Calculated properties

Calculations on an In atom (bonded to 4 O; to 5 O without the defect; 2.73 Å from the defect) at an O vacancy holding two H (charge +2; as one H on metal and a hydroxyl; the missing O was bonded to 2 In and 1 Ga; nearest metals Ga at 1.9 Å, In at 2.7 Å, Ga at 3.0 Å, Ga at 3.2 Å and In at 3.4 Å) in amorphous indium-gallium oxide (1:2 In:Ga) with HSE06 on r2SCAN geometries (remark: such values missed their lab check, which had only other elements; a learned potential made the glass) yield a C_Q (e²qQ/h) of ¹¹⁵In of 298 MHz.
With rev-vdW-DF2, we obtain for an ordered monolayer of the sulfonic acid C18H38O3S (R-SO3H → RSO3* + ½ H2, R = octadecyl) on adsorbate-free Ta(110) surface (4.35 molecules/nm², 1 per cell) a no. of gauche bonds in tails of 0 per cell, a mean number of surface anchoring bonds of 3 per molecule and an average length of the bonds between the molecule's oxygen and surface tantalum of 2.27 Å.
With HSEsol, we obtain for the Cl_O–Zn_Ga center in β-Ga2O3 (lowest formation energy configuration for each q) (remark: the supercell may bias an open shell's anisotropy; not checked against measurements) a lowest principal elastic dipole moment at charge +1 and E_F = E_v (positive sign: defect expands the lattice) of 12.6 eV, a middle principal elastic dipole moment at charge +1, Fermi level at VBM (sign convention: positive expands the crystal) of 15.6 eV and a highest principal component of the elastic dipole tensor, P_max (charge state +1, Fermi level at the valence band maximum, positive for expansion of the host) of 16.6 eV.
With r2SCAN+rVV10, we obtain for the removal of one surface atom as NH3(g) on amorphous Si2N2O whose surface holds 1.7 NH2, 3.4 OH and 3.4 NH per nm², following adsorption of 6.8 HF per nm² (surface area of 1.18 nm² per cell) (remark: not checked against measurements; a rebuilt layer, which a real surface needn't reach; an upper bound; one patch of a glass that a learned potential made; the starting surface has a lower form) a lowest removal energy found among the sites, with any ligands supplied by the surface of 0.60 eV.
Calculations on Cr diffusion in bulk hcp Ru with PBEsol (remark: the same calculation in r2SCAN missed its lab check) yield a substitutional chromium energy relative to the most stable chromium state there of 0.00 eV and an energy of the Cr–vacancy pair on the Ru lattice sites above the Cr ground-state configuration there of 3.08 eV.
With r2SCAN, we obtain for a Ru_Cu center in Al2Cu [I4/mcm] (θ phase, 96-atom host supercell) (remark: not checked against measurements) an energy preference over Ru substituting on the Al sublattice, under Al-rich conditions of 1.33 eV.
With LAK on r2SCAN geometries, we obtain for a Zn atom (bonded to 5 O; to 4 O without the defect; 3.85 Å from the defect) at an O vacancy (charge +2; the missing O was bonded to 2 Ga and 2 Zn; nearest metals Ga at 1.7 Å, Zn at 2.1 Å, Ga at 2.5 Å, Zn at 2.7 Å and Ga at 3.1 Å) in InGaZnO4 in a low-density amorphous state at 4.75 g/cm³ (remark: such values missed their lab check; a learned potential made the glass; includes a lasting rearrangement of the glass; the sign means little, as η is near 1) a nuclear quadrupole coupling constant C_Q of ⁶⁷Zn of -18.8 MHz.
With HSE06 on r2SCAN+rVV10 geometries, we obtain for t-phase ZrO2 (space group P42/nmc) with 3.12 cation% Al and 3.12 cation% V (relaxed lattice parameters and positions (zero stress), one Zr30AlVO64 SQS, no configurational averaging) (remark: not checked against measurements) a theoretical band gap E_g (counting any defect levels) of 3.9 eV.
With r2SCAN, we obtain for an In atom (bonded to 5 O at 2.07 to 2.31 Å) in amorphous multicomponent oxide with In, Ga and Zn cations in a mole ratio of 10:1:1 (pristine, quenched model 7) (remark: such values missed their lab check, which had only other elements; a learned potential made the glass) a C_Q (e²qQ/h) of ¹¹⁵In of -169 MHz and an asymmetry parameter of the nuclear quadrupole interaction of 0.55.
Calculations on the F_O–Zr_Hf center in o-HfO2 [Pca21] (charge 0, spin 1/2, on the O site with 3 Hf at a mean 2.10 Å, about C1 symmetry, nucleus: Hf with 7 O at 2.04 to 2.26 Å, 3.48 Å from the atom with the most spin) with DD-PBE0 on HSE06 geometries (remark: hardly checked against measurements for such a metal; the electron may be partly the host's own; the isotropic part lacks core polarization) yield an isotropic hyperfine coupling constant of ¹⁷⁷Hf of 8.11 MHz and a dipolar ¹⁷⁷Hf hyperfine coupling constant T (A∥ = a_iso + 2T) of -0.24 MHz.
Calculations on wurtzite-structure AlN containing 16.7 at.% magnesium and 16.7 at.% silicon relative to total cations (ε = -2% (biaxial), (0001) film, Al32Mg8Si8N48 SQS supercell, collective wurtzite-to-wurtzite inversion via the layered-hexagonal geometry) with PBEsol (remark: the same calculation in r2SCAN+rVV10 missed its lab check; real films switch at far lower fields) yield an E_c (intrinsic, max. path slope, forward) of 43.6 MV/cm and an intrinsic E_c from the steepest slope of the path (backward) of 44.1 MV/cm.
With PBEsol, we obtain for La,H-codoped polar orthorhombic HfO2 (Pca2₁) with La on 3.12% of cation sites and H on 1.56% of anion sites (0 GPa, one Hf31LaO63H quasirandom supercell, spatially uniform +P to −P switching, cross-plane oxygen motion through Pbcm) (remark: not checked against measurements) an activation barrier for ferroelectric switching of 166.3 meV per formula unit, an energy of the switched state referenced to the as-built state, dopants staying on the same sites of -0.1 meV per formula unit and a ½ΔP on switching, c-axis component of 67.2 μC/cm².
With DD-PBE0 on HSE06 geometries, we obtain for the Be_Al–S_N center in AlN (charge +1, spin 1/2, about Cs symmetry, nucleus: Al with 4 N at 1.89 to 1.90 Å, 2.85 Å from the atom with the most spin) a ²⁷Al C_Q of 1.30 MHz and a spin-up minus spin-down electron count in the atom's Voronoi cell of -0.003 electrons.
Calculations on the product complex of the gas-phase abstraction Ru(C2H5)Cp(CO)2 + O → Ru(C2H4)Cp(CO)2 + OH (S = 1) with r2SCAN-D4//ωB97X-D3(BJ) (remark: not checked against measurements) yield an enthalpy relative to the separated reactants at 298 K of -189.0 kJ mol⁻¹.
Calculations on the gas-phase conversion of Ta(CH3O)3(NH2)2 to Ta(CH3O)2(NH2)3 via protonolysis by NH3 with release of CH3OH with ωB97X-D3(BJ) yield a Δ‡S at 298 K and 1 bar (singlet PES, referenced to separated reactants) of -159.8 J/(mol K) and a ZPE contribution to ΔH‡ relative to the separated reactants on the singlet surface of -2.3 kJ mol⁻¹.
With r2SCAN on HSE06 geometries, we obtain for the C_B–Mg_B center in h-BN (at the measured lattice, charge -1, spin 1/2, about C1 symmetry, nucleus: B with 3 N at 1.43 to 1.44 Å, 2.47 Å from the atom with the most spin) (remark: this charge is never the stable one; in a test radical the isotropic part was over 25% off the all-electron value) an a_iso(¹¹B) of 3.10 MHz and a dipolar hyperfine coupling T of ¹¹B (A∥ = a_iso + 2T) of 1.39 MHz.
Calculations on a Na_Pb center in B1 PbSe (μ_i = μ_i(pure element) for every species) with r2SCAN+rVV10 with HSE06 band edges (remark: not checked against measurements) yield an energy of defect formation with the Fermi level at the gap centre of -1.13 eV and an equilibrium charge state for a mid-gap Fermi level of -1 e.
With HSE06 on r2SCAN geometries, we obtain for an O atom (bonded to 2 Ga and 2 Zn; 3.05 Å from the defect) at an O vacancy holding two H (charge +2; as one H on metal and a hydroxyl; the missing O was bonded to 2 Ga and 1 Zn; nearest metals Ga at 1.9 Å, Ga at 1.9 Å, Ga at 3.5 Å, Zn at 3.8 Å and Ga at 3.8 Å) in amorphous gallium-zinc oxide (1:1 Ga:Zn) (remark: such values missed their lab check; a learned potential made the glass; includes a lasting rearrangement of the glass; the sign means little, as η is near 1) an electric quadrupole coupling constant C_Q of the O-17 nucleus of 2.97 MHz.
Calculations on the aqueous cleavage of the Sn-O bond of Sn(CH3)(OH)2-OSn(OH)2CH3 (a cluster model of a tin-oxo resist) by F⁻ (3 additional explicit water molecules, 1 M etchant, pathway in which the metal first binds the incoming group) with r2SCAN-D4/SMD//B3LYP-D4 (remark: this method missed its lab check; the change with temperature is unreliable; the metal has fewer neighbors than in many solids, so may react far more easily than its film; the metal may hold too few waters; ωB97M-V's barriers on metals are below measured ones; forms with a further bridge, which can be much lower, were left out) yield a log10 of the Eyring rate constant per bond (s⁻¹) at 80 °C and 1 M etchant of 8.5.
With r2SCAN, we obtain for a Ga atom (with a share of the trapped electrons; neighbours O at 1.87, 1.95 and 2.01 Å; nearest metal Zn at 2.49 Å; 1.68 Å from the defect) at an O vacancy (charge 0; the missing O was bonded to 2 Ga and 1 Zn; nearest metals Zn at 1.6 Å, Ga at 1.7 Å, Ga at 2.4 Å, Ga at 3.1 Å and Ga at 3.2 Å) in amorphous gallium-zinc oxide (2:1 Ga:Zn) (remark: not checked against measurements; a learned potential made the glass; with the core hole its sign may differ) an initial-state ΔBE(Ga 1s) vs. the Ga mean in the defect-free film of -0.09 eV and an initial-state Ga 1s core-level binding energy shift relative to the same atom in the defect-free structure of -0.11 eV.
With r2SCAN, we obtain for an O atom (bonded to 3 Ga; 2.30 Å from the defect) at interstitial H (charge +1; as a hydroxyl; nearest metals Ga at 2.3 Å, Ga at 2.3 Å, Ga at 2.5 Å, Ga at 3.3 Å and Ga at 3.3 Å) in amorphous gallium-zinc oxide (5:1 Ga:Zn) (remark: such values missed their lab check; a learned potential made the glass) an electric quadrupole coupling constant C_Q of the O-17 nucleus of 5.11 MHz and an asymmetry parameter of the nuclear quadrupole interaction of 0.39.
Calculations on gaseous WF5(NiPr2) (name: (diisopropylamido)pentafluorotungsten) with ωB97M-V//ωB97X-D3(BJ) (remark: not checked against measurements) yield a vertical ionization potential of 9.76 eV, an EA_vert of 2.28 eV, an EA_adiab of 2.70 eV and a VDE (anion) of 3.15 eV.
Calculations on interstitial C diffusion in Si2W [I4/mmm] (highest-D direction, (001) in-plane, exposed to CH4 and H2 each at 1 bar, Henrian behavior and no compound precipitation assumed) with PBEsol + harmonic transition-state theory on rescaled r2SCAN geometries and vibrations (remark: not checked against measurements) yield a log₁₀ of the permeability Φ (atoms m⁻¹ s⁻¹) at 100 °C of -57.8, a log₁₀ of the permeability Φ (atoms m⁻¹ s⁻¹) at 400 °C of -19.7 and a log₁₀ of the permeability Φ (atoms m⁻¹ s⁻¹) at 800 °C of -1.7.
Calculations on the gas-phase conversion of SiH2I2 to SiHI2NHC(CH3)3 via protonolysis by (CH3)3CNH2 with release of H2 with r2SCAN-D4//ωB97X-D3(BJ) (remark: the same calculation in ωB97M-V missed its lab check on activation energies) yield a Δ‡H at 298 K (singlet PES, referenced to separated reactants) of 118.3 kJ mol⁻¹.
Calculations on regular Zr-O bonding site near the all-amorphous interface of ZrO2 on Al2O3 (1.3 Å into the amorphous ZrO2 from interface 1, total charge 0, reaction: Zr-O + H2 → Zr-H + H-O) with r2SCAN+rVV10 (remark: one path at one site in one model; not checked against measurements) yield a forward barrier height of 0.38 eV, a reverse barrier of 0.76 eV and an energy difference between final and initial states, E_f − E_i of -0.38 eV.
Calculations on gaseous YCp2Br (name: bromobis(cyclopentadienyl)yttrium) with binary-encounter-Bethe (BEB) theory on G0W0 levels//ωB97X-D3(BJ) (remark: not checked against measurements) yield a total ionization cross section at an incident electron energy of 70 eV of 33.1 Å², a total ionization cross section at an incident electron energy of 100 eV of 31.6 Å², a total ionization cross section at an incident electron energy of 200 eV of 24.5 Å², a total ionization cross section at an incident electron energy of 500 eV of 14.1 Å² and a total ionization cross section at an incident electron energy of 1000 eV of 8.50 Å².
Calculations on an N atom (in C12H31MoN4; bonded to H, 2 C and Mo; donating an H bond to O) of reacted Mo(NtBu)2(NMe2)2 (turned into C12H31MoN4 (with H from the slab, on O)) on amorphous Al2O3 with a surface OH density of 7.2 nm⁻² (coverage 0.45 × 10¹⁴ cm⁻²) with PBEsol ΔSCF on r2SCAN+rVV10 geometries (remark: its lab check passed, but had no case like this; one small patch, and a learned potential made the glass; the surface is metastable, as it has a lower form; other products may be lower) yield a N 1s BE (vs. E_vac of the adsorbate-free surface, one-point calibration to experiment) of 405.08 eV.
With BEEF-vdW on rescaled rev-vdW-DF2 geometries, we obtain for inward diffusion of N at the Si-terminated TaSi2(10-12) surface (the most weakly bound atom of an adsorbed layer of 4.9 N atoms/nm² (5 per cell), with the others left on the surface, from its most stable site on the surface to that up to 2.15 Å deep) (remark: not checked against measurements) an overall activation energy (no ZPE) of 0.94 eV.
With transition-state theory on ωB97M-V//r2SCAN+rVV10 with a CCSD(T) cluster correction, we obtain for the reaction O-H* + SiH2Cl2 → O-SiH2Cl* + HCl (first ligand exchange) on Ge(100)-(2×1), with one OH and one H on each dimer, and every OH on the same side of the row (1.28 nm² cell) (remark: r2SCAN+rVV10 missed its lab check on barriers) a log10 of the surface reaction rate constant in s⁻¹, starting from the adsorbed state, at 300 °C of 11.0 and a log10 of the surface reaction rate constant in s⁻¹, starting from the adsorbed state, at 400 °C of 11.3.
With HSE06 on r2SCAN geometries, we obtain for an O atom (bonded to 1 In and 2 Ga; 3.37 Å from the defect) at an O vacancy holding one H (charge +1; as H on metal; the missing O was bonded to 2 Ga and 1 Zn; nearest metals Ga at 1.8 Å, Zn at 2.2 Å, Ga at 2.9 Å, Zn at 3.1 Å and Zn at 3.2 Å) in amorphous multicomponent oxide with In, Ga and Zn cations in a mole ratio of 1:1:2 (remark: such values missed their lab check; a learned potential made the glass; includes a lasting rearrangement of the glass) an electric quadrupole coupling constant C_Q of the O-17 nucleus of 6.92 MHz.
With CCSD(T) with measured sublimation enthalpies and rev-vdW-DF2's formation energy of the solid, we obtain for the net reaction MoCl5 (gas) + 9/2 SiH4 (gas) ⟶ MoSi2 (solid) + 5/2 SiCl2 (gas) + 9 H2 (gas) an enthalpy change of the reaction at 298 K of -3.07 eV.
With r2SCAN+rVV10, we obtain for a C atom (in CO2; bonded to 2 O, and to Si of the surface) of reacted CO2 (inserted into a surface Si-Si bond) on Si(100)-(2×1) with two F atoms per dimer, one at each end (coverage 0.85 × 10¹⁴ cm⁻²) (remark: other products may be lower) a min. C-O bond distance of 1.19 Å, a maximum bond distance r_max(C–O) of 1.37 Å, a distance from adsorbate C to the bonded surface Si atom of 1.92 Å and a z − z(top heavy atom of the adsorbate-free surface) of 0.0 Å.